Simulation summary

formula	symmetry	system	method	remark	isotropic ²⁹Si hyperfine coupling a [MHz]	axial ²⁹Si hyperfine coupling b (A∥ = a + 2b) [MHz]
4H-SiC	-	beryllium substituting for silicon next to scandium substituting for silicon, 4H polytype, charge 0, spin 1/2, on the quasi-cubic site of Si and the quasi-cubic site of Si, about C1 symmetry, nucleus: Si with 3 C at 1.81 to 1.83 Å, 2.93 Å from the atom with the most spin	DD-PBE0 on HSE06 geometries	the isotropic part lacks core polarization	-4.26	-5.56
diamond cubic Si	Fd3̄m, No. 227	substitutional gallium dopant next to manganese in an interstitial position, charge 0, spin 2, about Cs symmetry, nucleus: Si with 3 Si at 2.35 to 2.39 Å, 1 Ga at 2.47 Å and 1 Mn at 2.70 Å, 2.7 Å from the atom with the most spin, mean of 2 alike	HSE	the isotropic part lacks core polarization	-6.37	-1.82
Si2N2O	Cmc21	N on O's site next to O on N's site, charge +1, spin 1/2, about C1 symmetry, nucleus: Si with 4 N at 1.70 to 1.72 Å, 1.7 Å from the atom with the most spin	HSE	the isotropic part lacks core polarization	29.7	-0.92
α-quartz SiO₂	P3₂21, No. 154	zirconium substituting for silicon next to interstitial oxygen, charge -1, spin 1/2, about C1 symmetry, nucleus: Si with 4 O at 1.59 to 1.63 Å, 2.92 Å from the atom with the most spin	PBEsol on HSE06 geometries	the isotropic part lacks core polarization	1.40	-0.43
zincblende SiGe	-	cobalt substituting for silicon, an ordered alloy, charge -2, spin 3/2, about Td symmetry, nucleus: Si with 4 Ge at 2.40 to 2.41 Å, 5.53 Å from the atom with the most spin, mean of 6 alike	PBEsol on HSE06 geometries	the isotropic part lacks core polarization	-0.89	-0.04
beta-Si₃N₄	P6₃/m, No. 176	osmium substituting for silicon, charge +1, spin 1/2, about Cs symmetry, nucleus: Si with 4 N at 1.73 to 1.75 Å, 3.26 Å from the atom with the most spin, mean of 2 alike	DD-PBE0 on HSE06 geometries	the isotropic part lacks core polarization	-22.5	-2.11